Computed values

Ir in Fm-3m, free-standing 0.57 nm diameter [111] nanowire, 12 atoms per repeat, 300 K, current along the wire by PBEsol on rescaled r2SCAN geometries (remark: not checked against measurements; functionals differ widely on its moments; very sensitive to the Fermi level) => ballistic conductance (Fermi level shifted by -0.2 eV) 2.45 G₀, ballistic conductance (Fermi level shifted by -0.1 eV) 2.21 G₀, ballistic conductance (Fermi level shifted by +0.1 eV) 3.53 G₀, ballistic conductance (Fermi level shifted by +0.2 eV) 4.29 G₀
molybdenum in Im-3m, 1/2⟨111⟩ dislocation with its line parallel to the Burgers vector, Burgers vector 1/2⟨111⟩, line along ⟨111⟩, dipole array with cores 24 Å apart by DFT-PBEsol (remark: not checked against measurements) => core energy (core radius b) 0.388 eV/Å, line energy (core and elastic parts) 1.213 eV/Å, prelogarithmic elastic factor 0.509 eV/Å, excess volume per unit length 2.5 Å³/Å
amorphous Al2O3 with 7.2 OH per nm², reaction [C2H5O]* + Ru(tmm)(CO)3 → [C2H5O]Ru(tmm)(CO)2* + CO (Ru(tmm)(CO)3 = tricarbonyl(trimethylenemethane)ruthenium) at a full inhibitor layer of ethanol (bound by EtOH + OH* → C2H5O* + H2O; 5.4 per nm²), less one molecule per cell,, 1.11 nm² cell, gas at 10 Pa by transition-state theory on r2SCAN+rVV10 (remark: not checked against measurements; a spectator ligand has slipped on or left its metal; from a constrained structure, not a true saddle; one patch of a glass that a learned potential made; the separated products may be too high; the slab has a lower form; the true top may be higher; with estimated vibrations) => log10 of the net rate per site in s⁻¹, ignoring competing reactions (150 °C) -20.7, log10 of the net rate per site in s⁻¹, ignoring competing reactions (250 °C) -17.1, log10 of the net rate per site in s⁻¹, ignoring competing reactions (350 °C) -14.6
a single Mo adatom on one layer of pseudomorphic Nb on W(110) by r2SCAN+rVV10 (remark: not checked against measurements; the added element's arrangement is assumed) => hopping diffusion barrier in the easiest direction 0.310 eV
isolated neutral Pd–In atom pair, lowest electronic state found, head-on collision, by centre-of-mass energy by scalar-relativistic LDA (remark: not checked against measurements) => distance of closest approach (at 1 eV) 1.883 Å, distance of closest approach (at 3 eV) 1.814 Å, distance of closest approach (at 10 eV) 1.664 Å, distance of closest approach (at 30 eV) 1.467 Å, distance of closest approach (at 100 eV) 1.208 Å, distance of closest approach (at 300 eV) 0.955 Å
RuO₄ adsorbed on hydroxylated monoclinic HfO₂(-111), with 2.3 terminal OH, 2.3 bridging OH and 2.3 H₂O per nm², coverage 0.76 per nm², intact by RPBE-D3//r2SCAN+rVV10 (remark: not checked against measurements; a bond of the surface opens) => adsorption energy (negative if bound) -0.23 eV
α-cristobalite SiO₂(101) surface with 4.9 single silanols/nm², etch step (*O)SiF3 + COF2(g) → *OCOF + SiF4(g) (COF2 breaking the last Si-O back bond; once the site has reacted with 2 HF), 1.63 nm² cell by RPBE//r2SCAN+rVV10 (remark: not checked against measurements) => adsorption energy before reaction (negative if bound) 0.09 eV, reaction energy (from the separated reactants to the separated products) -0.40 eV, reaction energy (from the separated reactants to the separated products, at the best site found) -0.52 eV, reaction energy (from the separated reactants to the adsorbed products, before desorption) -0.07 eV, desorption energy of the gaseous product -0.33 eV
Sr3Hg2 in P4/mbm, r2SCAN structure by HSE06 + Boltzmann transport with a constant mean free path (remark: not checked against measurements; a lower, magnetic state may exist) => transverse orbital magnetoresistance Δρ/ρ (averaged over three axes, with field times mean free path at 100 T nm) 3.7 %, transverse orbital magnetoresistance Δρ/ρ (averaged over three axes, with field times mean free path at 1000 T nm) 53 %, longitudinal orbital magnetoresistance Δρ/ρ (averaged over three axes, with field times mean free path at 100 T nm) 1.4 %, longitudinal orbital magnetoresistance Δρ/ρ (averaged over three axes, with field times mean free path at 1000 T nm) 16 %
monoclinic zirconium dioxide in P2₁/c, defect pair of F in an interstitial position and H in an interstitial position, in its lowest form at each charge by hybrid DFT (HSE06) (remark: not checked against measurements) => relaxation volume (charge +1, Fermi level at the valence band top) 1.6 Å³, relaxation volume (charge +1, Fermi level at the conduction band bottom) 1.1 Å³
low-density a-InGaZnO₄ (ρ = 5.53 g/cm³), O atom (bonded to 2 Ga and 1 Zn; 2.84 Å from the defect) at an O vacancy (charge +2; the missing O was bonded to 2 In and 1 Ga; nearest metals In at 2.1 Å, In at 2.5 Å, Ga at 2.6 Å, Ga at 3.2 Å and Zn at 3.6 Å) by HSE06 on r2SCAN geometries (remark: such values missed their lab check; a learned potential made the glass; includes a lasting rearrangement of the glass) => quadrupole coupling C_Q of ¹⁷O 4.01 MHz
CHC(C)O adsorbed on the Ru(10-15) surface by r2SCAN+rVV10//rev-vdW-DF2 (remark: the same calculation in rev-vdW-DF2 missed its lab check) => formation energy (against CH4(g), H2O(g) and H2(g)) 3.35 eV
Si(100)(2×1) with 0.5 ML OH and 0.5 ML H paired on each dimer, with OH confined to one side of the row, surface Si atom (bonded to O and 2 Si, and to F of the adsorbate; 1.5 Å below the adsorbate-free surface's top heavy atom) beside reacted SF6 (split into F4S (with no bond to the surface) and 2 × F (on Si)), coverage 0.85 per nm² by r2SCAN+rVV10 (remark: other products may be lower) => bond length Si-O 1.64 Å, bond length Si-Si 2.34 Å, bond length Si-F (to the adsorbate) 1.61 Å
indium zinc oxide (amorphous, 1 In per 1 Zn), O atom (neighbours Zn at 2.10 Å (which has 4 O), In at 2.11 Å (5 O), In at 2.16 Å (6 O), In at 2.25 Å (5 O); 2.43 Å from the defect) at interstitial H (charge 0; as H on metal; nearest metals Zn at 1.8 Å, Zn at 1.8 Å, In at 2.9 Å, In at 3.0 Å and Zn at 3.2 Å) by DFT (r2SCAN) (remark: a learned potential made the glass; the structure isn't a minimum in HSE06; this form is never the stable one in HSE06) => net s spin on the atom (in its PAW sphere) 0.003 electrons, net p spin on the atom (in its PAW sphere) 0.076 electrons
wurtzite-structure ZnO with 25% of its cation sites occupied by Be, (0001) film at +2% biaxial strain, one quasi-random Zn36Be12O48 cell by DFT (LDA) (remark: not checked against measurements) => longitudinal sound speed along c at open circuit 6.86 km/s
magnesium oxide in Fm-3m, As replacing O by DD-RSH-CAM => distance from the As atom to its nearest neighbour, Mg (charge 0) 2.34 Å, displacement of the As atom from the lattice site (charge 0) 0.00 Å, distance from the As atom to its nearest neighbour, Mg (charge -1) 2.30 Å, displacement of the As atom from the lattice site (charge -1) 0.00 Å
layer of Br(ads) on Si-terminated hex-MoSi₂(10-11), 1.07 nm² cell by r2SCAN+rVV10//rev-vdW-DF2 (remark: not checked against measurements; the surface itself rearranges; may be far too high, as forms that rebuild the surface were set aside) => mean formation energy per adsorbate (11.2 per nm², against Br2(g)) -1.24 eV
amorphous In-Ga-Zn oxide (In:Ga:Zn = 2:1:3), O atom (bonded to 2 Ga and 1 Zn; 3.14 Å from the defect) at interstitial H (charge +1; as a hydroxyl; nearest metals Zn at 2.3 Å, In at 2.3 Å, Zn at 2.4 Å, Ga at 2.7 Å and Zn at 3.0 Å) by LAK on r2SCAN geometries (remark: such values missed their lab check; a learned potential made the glass) => quadrupole coupling C_Q of ¹⁷O 4.28 MHz
rhenium cluster (n = 2) on a monolayer WSe₂ support, unreacted with the surface by HSE06+D3(BJ)//r2SCAN+rVV10 (remark: the same calculation in r2SCAN+rVV10 missed its lab check; rests on an intact structure that is metastable against reacting with the surface) => energy of the heaped or upright form less the flat-lying form -0.75 eV
indium gallium oxide (amorphous, 1 In per 5 Ga), O atom (neighbours Ga at 1.88 Å (which has 4 O), Ga at 1.95 Å (6 O), In at 2.08 Å (5 O); H at 2.21 Å; 2.21 Å from the defect) at an O vacancy holding two H (charge +1; as two H on metals; the missing O was bonded to 1 In and 3 Ga; nearest metals Ga at 2.1 Å, Ga at 2.3 Å, In at 2.3 Å, Ga at 2.9 Å and In at 3.6 Å) by DFT (r2SCAN) (remark: a learned potential made the glass; the structure isn't a minimum in HSE06; this form is never the stable one in HSE06) => net s spin on the atom (in its PAW sphere) 0.004 electrons, net p spin on the atom (in its PAW sphere) 0.086 electrons
gas-phase dissociation Sn(OtBu)3 → Sn(OtBu)2 + OtBu by r2SCAN-D4//ωB97X-D3(BJ) (remark: not checked against measurements) => bond dissociation energy at 0 K 1.51 eV
the gas-phase dissociative ionization e⁻ + BCl(OH) → B(OH)⁺ + Cl + 2 e⁻ by B2GP-PLYP-D3(BJ)//ωB97X-D3(BJ) (remark: not checked against measurements) => thermochemical threshold energy at 0 K 12.68 eV
the gas-phase dissociative electron attachment e⁻ + SiFClBr2 → SiFClBr + Br⁻ by CCSD(T)//ωB97X-D3(BJ) (remark: not checked against measurements) => thermochemical threshold energy at 0 K 0.72 eV
gaseous RuCl4⁻, quartet, anion of: ruthenium tetrachloride by B2GP-PLYP-D3(BJ)//ωB97X-D3(BJ) => electronic energy of the sextet relative to the quartet 0.21 eV, electronic energy of the doublet relative to the quartet 0.49 eV
O vacancy near the interface of a-HfO₂ on ML WS₂, 4.2 Å into the amorphous HfO2 from interface 1, at a site bonded to 3 Hf by HISS (remark: one site in one model; shallow levels aren't counted; a lower structure may be missing) => stable charge across the gap of monolayer WS2 2 e
otherwise H-covered Si(001)-2×1, reaction SiH2Cl2(g) → SiH2Cl* + Cl* (dissociative adsorption; SiH2Cl goes to the Ge atom and Cl to the Si atom) at the two atoms of one dimer (bare Si and bare Ge), 2.36 nm² cell by RPBE//r2SCAN+rVV10 (remark: not checked against measurements) => adsorption energy before reaction (negative if bound) 0.13 eV, reaction energy (from the separated reactants to the product) -1.31 eV
beta-Si3N4 in P63/m, Mg on Si's site next to O on N's site, charge 0, spin 1/2, on the N site with 3 Si at a mean 1.74 Å, about C1 symmetry, nucleus: Si with 4 N at 1.72 to 1.74 Å, 1.74 Å from the atom with the most spin, the higher in isotropic coupling's size of 2 such by PBEsol on HSE06 geometries (remark: the isotropic part lacks core polarization) => isotropic ²⁹Si hyperfine coupling a 20.0 MHz, axial ²⁹Si hyperfine coupling b (A∥ = a + 2b) 0.33 MHz
wz-AlN with Hf and compensating vacancies on 6.25% and 2.08% of the cation lattice sites, respectively, stress-free, one quasi-random Al44Hf3N48 cell by r2SCAN+rVV10 (remark: this method missed its lab check) => optical permittivity perpendicular to c 4.40, optical permittivity along c 4.60
bare copper(111), reaction RuCp2 → Ru(C5H5)* + C5H5* (RuCp2 = bis(cyclopentadienyl)ruthenium), 0.88 nm² cell, gas at 10 Pa by transition-state theory on r2SCAN+rVV10 (remark: this method missed its lab check on sticking probabilities; the saddle may be that of another motion; with estimated vibrations) => log10 of the prefactor of the reaction from the adsorbed state in s⁻¹ (250 °C) 12.3, log10 of the rate constant of the reaction from the adsorbed state in s⁻¹ (250 °C) -11.5
SiH₃(NiPr₂)/NiAl(110), clean surface, coverage 1.08 per nm², intact by r2SCAN+rVV10 (remark: partly dissociated, with a bond stretched by over 18%) => deformation energy of the surface 0.42 eV, deformation energy of the adsorbate 1.90 eV, interaction energy of the deformed adsorbate and surface -3.96 eV, nonlocal dispersion term of the adsorption energy -0.62 eV
S in place of one Si atom 0.6 Å below the Ni-terminated δ-Ni2Si(100) surface, axes b < a < c, S relaxes off the site by rev-vdW-DF2 => height of S above the clean surface's top atoms 0.30 Å, displacement of S from the lattice site 0.91 Å, distance from S to the nearest Ni 2.17 Å, Bader charge of S -0.56 e, largest displacement of a host atom 0.27 Å
gas-phase EI fragmentation pathway POF₃ + e⁻ → PF₃ + O⁺ + 2e⁻ by CCSD(T)//ωB97X-D3(BJ) (remark: not checked against measurements) => thermochemical threshold energy at 0 K 19.09 eV
gaseous Zn(tBu)2⁻, doublet, anion of: bis(tert-butyl)zinc by ωB97X-D3(BJ) (remark: the ion is at best metastable) => zero-point energy 6.514 eV